First-principles data

| Compound | Symmetry | Case | Method | Remark | ΔE_sub [eV] |
|---|---|---|---|---|---|
| FeAuZn | P4/nmm, #129 | Mo at the Fe position, 1 out of 8 | AM05 | doubtful: it includes the strain energy of another functional's geometry | 0.50 |
| ordered In0.25Ga0.75N | R3m, #160 | Ge at the In position, 1 out of 4 | DFT-PBEsol | - | -0.38 |
| LaMn2BSi2 | P4/mmm, #123 | N at the B position, 1 out of 4 | hybrid DFT (HSE06) | doubtful: it includes the strain energy of another functional's geometry | -5.83 |
| MgIn2 | I4/mmm, #139 | Pb at the Mg position, 1 out of 9 | DFT-PBEsol | - | 0.40 |
| Li8N2Te | I41md, #109 | Bi at the Te position, 1 out of 4 | hybrid DFT (HSE06) | - | 2.66 |
| Nb3WSi2C6 | P3m1, #156 | Mo at the Nb position (site 1 of 3), 1 out of 9 | SOGGA | doubtful: it includes the strain energy of another functional's geometry | 0.71 |
| alpha-SnS | Pnma, #62 | Rh at the Sn position, 1 out of 16 | MACE-MPA-0 (machine-learned potential) | - | 1.52 |
| ordered GaTe0.5Se0.375S0.125 | P1, #1 | Bi at the Se position (site 2 of 3), 1 out of 6 | HSE06+D3(BJ) | doubtful: it includes the strain energy of another functional's geometry | 2.26 |
| Ca3V2O8 | C2/m | Sn substituting for Ca (site 2 of 2), 1 in 12 | DFT-PBEsol | - | 4.50 |
| Ti6Rh7Al16 | Fm-3m, #225 | Ni at the Rh position (site 1 of 2), 1 out of 7 | hybrid DFT (HSE06) | - | 0.89 |
| ordered Hf0.75Zr0.25S1.75Se0.25 | P3m1, #156 | I at the S position (site 1 of 7), 1 out of 28 | r2SCAN+D3(BJ) | - | 0.88 |
| RbBaBr3 | Pmmn | Sr substituting for Rb, 1 in 6 | r2SCAN+rVV10 | doubtful: it includes the strain energy of another functional's geometry | 0.46 |
| γ-Nb4N3 | - | W at the Nb position (5-fold site), 1 out of 20 | r2SCAN+SOC | doubtful: it includes the strain energy of another functional's geometry | 2.04 |
| La3Cu4Al4 | I-42m, #121 | Ag at the Cu position, 1 out of 12 | DFT (r2SCAN) | - | 0.05 |
| InGa4AlP6 | Pmm2, #25 | Si at the Ga position (site 2 of 4), 1 out of 8 | SCAN+rVV10 | doubtful: it includes the strain energy of another functional's geometry | 1.46 |
| H2Cu3O2F4 | P21/c, #14 | N at the O position, 1 out of 8 | DFT-PBEsol | not the ground state | 2.77 |
| SrRhGeSi2 | I4mm | Ga substituting for Si, 1 in 10 | r2SCAN+SOC | doubtful: it includes the strain energy of another functional's geometry | 0.05 |
| Ta2MoGa | P4/mmm, #123 | Sn at the Ga position, 1 out of 8 | r2SCAN+rVV10 | - | 0.92 |
| RhPt5 | P4/mmm, #123 | Pd at the Pt position (site 3 of 3), 1 out of 45 | DFT-PBEsol | - | 0.05 |
| orthorhombic Ba2In2O5 | - | Zn at the In position (6-fold site), 1 out of 8 | r2SCAN+rVV10 | - | 2.28 |
| ZnSn2 | Fm-3m, #225 | Hg at the Zn position, 1 out of 8 | DFT-PBEsol | - | 0.09 |
| ScHfZr6 | Amm2, #38 | Ti at the Hf position, 1 out of 4 | hybrid DFT (HSE06) | - | 0.28 |
| WAl4 | Cm, #8 | In at the Al position (site 2 of 7), 1 out of 24 | optB88-vdW | doubtful: it includes the strain energy of another functional's geometry | 1.22 |
| Ga2Se3 | I41md, #109 | Sb at the Se position (3-fold site), 1 out of 24 | r2SCAN+rVV10 | - | 2.12 |
| TiMo5IrAg | Pmm2 | Cd substituting for Ag, 1 in 4 | hybrid DFT (HSE06) | - | -0.20 |
| chalcopyrite AgGaSe2 | - | Re at the Ga position, 1 out of 8 | SCAN+rVV10 | doubtful: it includes the strain energy of another functional's geometry | 3.68 |
| Pd13Te3 | Fd-3m | S substituting for Te (site 2 of 2), 1 in 6 | PET-OMAD-S (machine-learned potential) | - | 0.62 |
| Au4CuInSn6 | R3, #146 | Li at the Au position (site 1 of 4), 1 out of 8 | hybrid DFT (HSE06) | - | -0.15 |
| ScZrRuIr | F-43m | Hf substituting for Sc, 1 in 8 | BLYP | doubtful: it includes the strain energy of another functional's geometry | 0.41 |
| MnNiF6 | R-3 | Ti substituting for Mn, 1 in 4 | DFT-PBEsol | - | -5.25 |
| Cu7Ge | Fm-3m, #225 | Sb at the Ge position, 1 out of 4 | DFT-PBEsol | doubtful | 0.65 |
| MnGaGe | P4/nmm, #129 | Co at the Mn position, 1 out of 8 | MACE-MPA-0 (machine-learned potential) | - | -0.04 |